Simulation summary

Within HSE06 ΔSCF on r2SCAN+rVV10 geometries, a surface Al atom (bonded to 5 O, and to O of the adsorbate; 1.8 Å below the adsorbate-free surface's top heavy atom) beside intact adsorbed Hf(OMe)4 on OH-terminated amorphous Al2O3 (7.2 OH nm⁻²) (0.90 nm⁻² coverage) (remark: its lab check passed, but had no case like this; one small patch, and a learned potential made the glass; the surface is metastable, as it has a lower form; partly dissociated, with a bond stretched by over 18%; its calibration, in a metal, may not carry over; a bond of the surface opens) is found to have a binding energy Eb of the aluminum 2p3/2 level with respect to the vacuum level of the surface without adsorbates (calibrated to one measured line) of 79.72 eV.